| Crystal | Symmetry | System | Theory | Remark | Result |
|---|---|---|---|---|---|
| gas-phase reaction TeBr2 → TeBr + Br | - | - | a collision-limit estimate on ωB97M(2)//PBE0-D3(BJ) | not checked against measurements; spin-orbit coupling is treated only roughly | upper limit of log10 k∞ (k∞ in s⁻¹) at 200 °C -6.3; upper limit of log10 k∞ (k∞ in s⁻¹) at 300 °C -2.5; upper limit of log10 k∞ (k∞ in s⁻¹) at 400 °C 0.2 |
| gas-phase reaction CpH → Cp + H | - | - | r²SCAN-D4//PBE0-D3(BJ) | - | molar reaction enthalpy at 298 K 325.0 kJ mol⁻¹ |
| Co substituting for Ni at the Σ3 (112)[11̄0] symmetric tilt grain boundary in CsCl-type NiAl | - | solute coverage of 2.49 nm⁻² | r2SCAN | the solute's site lies off the boundary plane; the functionals differ on the solute's moment | moment on the Co solute atom 1.11 Bohr magnetons |
| polar orthorhombic (Pca21) HfO2 with Ce on 12.5% of the cation sites, with the dopants filling adjacent cation planes in turn, normal to the polar phase's a axis | - | stress-free, Hf28Ce4O64 cell, uniform polarization reversal with the polar and spacer layers swapping roles | PBEsol | the same calculation in r2SCAN+rVV10 missed its lab check; another path to the same state is lower; real films switch at far lower fields | intrinsic switching field from the maximum slope of the energy path, forward 15.5 MV/cm; homogeneous-switching coercive field from the path's steepest slope, backward 15.5 MV/cm |
| reaction Ir(Cp)* → Ir* + (Cp)* on Al/Ir-terminated IrAl(110) | - | - | RPBE//rev-vdW-DF2 | this method puts whole depositions too far uphill | reaction energy for separately adsorbed reactants and products 1.39 eV |
| t-Hf₀.₅Zr₀.₅O₂ (space group P42/nmc) co-doped with 3.12% Gd and 3.12% Sc on cation sites plus 1.56% compensating V_O per O site | - | zero stress, one Hf₁₅Zr₁₅GdScO₆₃ special quasirandom structure (SQS) | r2SCAN | not checked against measurements; the tetragonal cell has distorted in this method; 4f levels left out | calculated band gap E_g (counting any defect levels) 4.5 eV |
| ligand exchange [WO(OH)₃(H₂O)₂] + Cl⁻ + H⁺ ⇌ [WOCl(OH)₂(H₂O)₂] + H₂O in water | - | - | ωB97M-V/SMD//B3LYP-D4 with no outer waters and a literature proton hydration energy | not checked against measurements, and ωB97M-V/SMD's mean absolute error on binding constants is 8.1 log units | log K at 25 °C 7.9; standard molar Gibbs energy of reaction at 25 °C -45.3 kJ mol⁻¹ |
| wurtzite ZnO | P63mc | interstitial N, charge +1, spin 1, about Cs symmetry, nucleus: Zn with 4 O at 1.91 to 2.11 Å, 2.81 Å from the atom with the most spin | HSE06 | - | ⁶⁷Zn quadrupolar coupling constant C_Q 44.9 MHz; EFG asymmetry (V_xx − V_yy)/V_zz 0.12; spin density integrated over the atom's Voronoi cell 0.011 electrons; s-orbital spin population in the atom's PAW sphere 0.001 electrons; local p-channel spin population (PAW-sphere projection) 0.005 electrons; integrated d spin density inside the atomic PAW sphere 0.006 electrons |
| bare Si(100) in the p(2×2) buckled-dimer reconstruction | - | C atom (in C3H9Si; bonded to 3 H and Si; one of 3 alike) of the adsorbed product of the step SiMe3Cl → SiMe3* + Cl*, adsorption density 0.85 nm⁻² | r²SCAN ΔSCF on r²SCAN+rVV10 geometries | its lab check passed, but had no case like this; the product may have lower forms | carbon 1s ionisation energy referred to the adsorbate-free surface's vacuum level after calibration against a single measured line 289.00 eV |
| the fcc Cu(111) / Lu-terminated C15 Al2Lu(111) junction | - | listed from the bottom up, matched at 13:3 surface cells, strained by up to 1.7%, each crystal's close-packed rows turned from the last one's by 16° | PBEsol + Landauer transport | the same calculation in r2SCAN missed its lab check on sharp joins of pure metals; an idealized interface | ASR (area-specific resistance) 1.32 fΩ m²; average probability that an electron coming from the lower Cu is reflected 66.6 %; mean reflection probability, electrons incident from upper Al₂Lu 31.1 %; areal Landauer conductance 0.3701 ×10¹⁵ S/m² |
| Sr-site-substituted SrTiO₃ in the perovskite structure (3 Ba per 4 f.u.) | - | lowest arrangement found, (111) film clamped to the lattice of SrRuO3, space group Pm, pseudocubic axes a ≤ b ≤ c | r²SCAN+rVV10 | this method missed its lab check; for one orientation of the dopants; the cell is polar, so this may be a frozen ferroelectric's response; r2SCAN+rVV10 missed a lab check of how strain shifts anatase's soft mode; omits the quantum motion that keeps real SrTiO3 non-polar | wavenumber of the soft transverse optical phonon polarised along a 166 cm-1; soft-mode wavenumber along b 165 cm-1; soft-mode frequency along the c axis 165 cm-1; soft-mode fraction of the ionic dielectric constant along a 0.33; b-axis soft-mode contribution normalized to the b-axis ionic dielectric constant 0.10; soft-mode fraction of the ionic dielectric tensor component ε_ion,cc 0.10 |
| cubic boron nitride | - | F at an interstitial site (Fᵢ), N_defect = 1e20 cm^-3, charge state +1, free-carrier scattering omitted | r²SCAN + T-matrix and Boltzmann transport | this method missed its lab check on dopants that give free carriers; the defect's scattering is probably a little low | mean phonon scattering rate at 3 THz due solely to defect-induced IFC changes 0.058 ns⁻¹; mean phonon scattering rate at 4 THz due solely to defect-induced IFC changes 0.20 ns⁻¹; mean phonon scattering rate at 6 THz due solely to defect-induced IFC changes 1.3 ns⁻¹; mean phonon scattering rate at 8 THz due solely to defect-induced IFC changes 7.8 ns⁻¹; mean phonon scattering rate at 12 THz due solely to defect-induced IFC changes 91 ns⁻¹; mean phonon scattering rate at 16 THz due solely to defect-induced IFC changes 94 ns⁻¹ |
| reaction NiCl₂(C₂H₄)(g) + e⁻ → NiCl(C₂H₄)⁻(g) + Cl(g) | - | - | CCSD(T)//ωB97X-D3(BJ) | not checked against measurements; a large triples correction | 0 K thermochemical limit for the reaction 0.67 eV |
| hydroxyl-terminated β-Ga₂O₃(010), 5.8 terminal OH and 5.8 bridging OH per nm² | - | reaction O-GaEt2* + H2O → O-GaEt(OH)* + C2H6 (co-reactant's ligand exchange; following O-H* + GaEt3 → O-GaEt2* + C2H6; the grafted Ga is bonded to one O and one OH of the surface), A = 1.37 nm² per surface cell | r²SCAN+rVV10 | - | formed Ga-O bond length in the final state (FS) 2.23 Å |
| Zr-doped polar orthorhombic HfO₂ (Pca2₁) with Zr on 50% of cation sites | - | fully relaxed, one Hf₁₆Zr₁₆O₆₄ SQS, uniform shift-across (SA) switching path through Pbcm, O passing through the cation planes | PBEsol | the same calculation in r2SCAN+rVV10 missed its lab check; real films switch at far lower fields | intrinsic switching field from the maximum slope of the energy path, forward 16.1 MV/cm; homogeneous-switching coercive field from the path's steepest slope, backward 16.1 MV/cm |
| amorphous oxide of Ga and Zn in the atomic ratio 1:1 | - | Ga atom (bonded to 5 O; 3.85 Å from the defect) at an O vacancy holding two H (charge +2; as one H on metal and a hydroxyl; the missing O was bonded to 2 Ga and 2 Zn; nearest metals Ga at 1.8 Å, Zn at 2.6 Å, Zn at 2.9 Å, Ga at 3.0 Å and Zn at 3.1 Å) | LAK on r²SCAN geometries | such values missed their lab check; a learned potential made the glass; the sign means little, as η is near 1 | ⁷¹Ga quadrupolar coupling constant C_Q 9.5 MHz |
| α-AlF3(01-12) at its fivefold site | - | 1.92 nm² cell | r²SCAN+rVV10 | - | vacuum-referenced valence-band maximum (VBM) of the slab -10.18 eV; E_LUMO − E_vac of the slab -3.42 eV |
| Ruddlesden-Popper phase Sr₄Ti₃O₁₀ | - | (001) film clamped to the lattice of SrRuO3, space group Cmc21, the ideal Ruddlesden-Popper cell's axes a ≤ b | PBEsol | not checked against measurements; its symmetry isn't settled | unit-cell edge length a 3.900 Å; lattice constant b 3.900 Å; c 27.950 Å; cell volume per formula unit 212.56 Å³; mean angle subtended at a shared anion by adjacent octahedral cations 176.8 ° |
| P-4m2 Si₃Ge doped with 1.5×10²¹ cm⁻³ Al (12.5% of the Ge sites) | - | periodically doped ordered alloy, neutral impurities, r2SCAN cell parameters from before doping, excluding SOC | r2SCAN | not checked against measurements | folding-corrected band slope dE/dk at the Fermi surface relative to the undoped band's 0.97; Fermi-surface spectral weight of the unfolded band 82 %; Al contribution to the band at the Fermi level 5.8 %; wavefunction weight of the undoped band on the replaced atom at k_F 4.2 % |
| a free-standing (-111) film of 5 cation layers cut from monoclinic (P21/c) HfO2 | - | with 4 H2O taken up on each face per 44 Å² cell | r²SCAN+rVV10 | not checked against measurements; some molecules are loosely bound and turn easily; sensitive to the arrangement of H | mean M–(μ_3-O) bond distance on the face with the lower vacuum energy level 2.11 Å; average net charge from Bader partitioning for oxygen bonded to 3 cations at the surface with the lower vacuum energy level -1.32 e; mean M–(μ_4-O) bond distance on the face with the lower vacuum energy level 2.18 Å; average net charge from Bader partitioning for oxygen bonded to 4 cations at the surface with the lower vacuum energy level -1.35 e; avg. bond length of OH bound to 1 cation (lower-E_vac face) 2.15 Å; mean net charge per OH from Bader analysis (bound to 1 cation, lower-vacuum-level face) -0.68 e |
| adsorbed Rh cluster of size n = 5 on Cu(100) | - | most stable of the structures adsorbed flat | r²SCAN+rVV10 | the program warned about an electronic state | minimum Rh–Rh distance within the cluster 2.47 Å; shortest adsorbate–Cu(surface) distance 2.49 Å; Q_Bader of the cluster -0.82 e; m_s of the cluster (Hirshfeld, net) 4.3 Bohr magnetons; metal–support adhesion energy of the whole cluster, with the free cluster held in its adsorbed shape (positive if bound) 13.31 eV |
| clean W(110) surface | - | one impact of a neutral 15 eV Ar atom, normal impact, in-plane distance from the aim point 0.87 Å for outermost-layer W and 0.84 Å for W at depth 2.1 Å, sample at 0 K, depths referenced to the topmost host atom, negative outward | r²SCAN molecular dynamics | one trajectory, not a mean | depth of the projectile at t = 47.9 fs -1.39 Å; depth of the projectile at t = 59.5 fs -1.70 Å; depth of the projectile at t = 80 fs -2.57 Å; depth of the projectile at t = 89.8 fs -3.04 Å; depth of the projectile at t = 99.5 fs -3.50 Å; depth of the projectile at t = 118.8 fs -4.45 Å |
| bare RuO2(110) | - | reaction H2 → H* + H*, 1.18 nm² cell, gas at 10 Pa | transition-state theory on r²SCAN+rVV10 | this method missed its lab check on barriers; r2SCAN+rVV10's magnetism here may be an artefact; the product can fall back, so it assumes a further step that takes 1 s | log10 of the net rate per site in s⁻¹ at 150 °C, ignoring competing reactions 0.8; log10 of the net rate per site in s⁻¹ at 250 °C, ignoring competing reactions -1.3; log10 of the net rate per site in s⁻¹ at 350 °C, ignoring competing reactions -2.8; log10 of the net rate per site in s⁻¹ at 450 °C, ignoring competing reactions -3.8 |
| gas-phase reaction CoCp(CO)(PH3) → CoCp(PH3) + CO | - | - | a collision-limit estimate on ωB97M(2)//PBE0-D3(BJ) | not checked against measurements; far from the other functionals | upper limit of log10 k∞ (k∞ in s⁻¹) at 200 °C -14.9; upper limit of log10 k∞ (k∞ in s⁻¹) at 300 °C -9.0; upper limit of log10 k∞ (k∞ in s⁻¹) at 400 °C -4.9 |